Au6InSn [P4/mmm, No. 123] | GGA-PBE (remark: doubtful) | average volume per atom 19.3 Å³ per atom
YSc3Al2N6 [C2, No. 5], ε_biax = +2% in the (001) plane | GGA-PBEsol | electron effective mass m* 0.32 m0